Computed values

VNbW2O10 (space group P4mm, no. 99), neutral tungsten self-interstitial, 28-atom supercell, elemental reference states
functional: optPBE-vdW
remark: doubtful: it includes the strain energy of another functional's geometry
formation energy: 3.3 eV

Rh5GaS8 (space group F222), neutral Ga-on-Rh antisite (6-fold site), 28-atom cell, from the pure elements
functional: SevenNet-0 (machine-learned potential)
remark: doubtful
formation energy: -0.4 eV

Zr5RuSb3 (space group P6_3/mcm, no. 193), neutral ruthenium antisite on the zirconium site (7-fold site), 36-atom supercell, elemental reference states
functional: optB88-vdW
remark: doubtful: it includes the strain energy of another functional's geometry
formation energy: 1.3 eV

Sn4GeSi9 (space group Cm), neutral O interstitial, 42-atom cell, from the pure elements
functional: r²SCAN
remark: doubtful: a reported test of magnetic order or of stability may not show what is said of it
formation energy: -2.8 eV

In2AlP2As (space group Cm, no. 8), neutral phosphorus vacancy defect (site 3 of 4), 36-atom supercell, elemental reference states
functional: MACE-MPA-0 (machine-learned potential)
formation energy: 2.2 eV

Ti3MoSi4 (space group Pm), neutral Ti-on-Mo antisite, 32-atom cell, from the pure elements
functional: OFR2
remark: doubtful: it includes the strain energy of another functional's geometry
formation energy: -1.2 eV

Y2TaPd9 (space group P4/mmm, no. 123), neutral tantalum antisite on the palladium site (site 4 of 4), 24-atom supercell, elemental reference states
functional: PBEsol
formation energy: 2.3 eV

VAgAl2 (space group P4/mmm, no. 123), neutral aluminum antisite on the silver site, 32-atom supercell, elemental reference states
functional: AM05
remark: doubtful: it includes the strain energy of another functional's geometry
formation energy: 0.7 eV